defect chalcopyrite ZnGa₂Se₄ [I4̄, No. 82] | PBEsol | mean electron mass: 0.13 electron masses